Tl2Ge2Se5 (space group C2/c) by r²SCAN+rVV10 → maximum eigenvalue of the hole effective-mass tensor 1.98 m₀, separation ΔE between the top valence band and the next lower band at the hole band edge 0.17 eV, minimum energy separation to the next conduction band for states near the CBM 0.05 eV, minimum splitting between the top two valence bands near the VBM 0.02 eV, splitting between the spin-up and spin-down conduction band minima 0.00 eV, abs(Ev↑ − Ev↓) 0.00 eV
double perovskite Ba₂ScNbO₆ by the Bethe-Salpeter equation (on r²SCAN's bands) → BSE-calculated electron–hole binding energy of the lowest-lying spin-singlet exciton 0.617 eV, first bright exciton energy above S1 454 meV, splitting between the lowest singlet and the first non-dark singlet 454 meV, total oscillator strength of the lowest bright exciton 2.46 per nm³, oscillator strength of the first bright exciton along its strongest polarization direction 2.5 per nm³, singlet–triplet energy gap ΔEST 124.1 meV